Calculated properties

Within r²SCAN, Mn2Zn6Ga [Fmmm] is found to have an elastic constant (C11) of 131 GPa, an elastic constant (C12) of 64.2 GPa, an elastic constant (C13) of 73.5 GPa, an elastic constant (C22) of 135 GPa, an elastic constant (C23) of 63.3 GPa and an elastic constant (C33) of 139 GPa. LaCoIn2Bi [P4/mmm] was studied in r2SCAN+rVV10, where its theoretical band gap with spin-orbit coupling equals 0.00 eV.